Calculated properties

With HSE06, we obtain for Bi4B18SeS17 (space group No. 1) a calculated Eg of 0.2 eV.
Calculations on Sn2Si (space group No. 2) with r2SCAN yield a ΔHf of 0.1 eV atom⁻¹.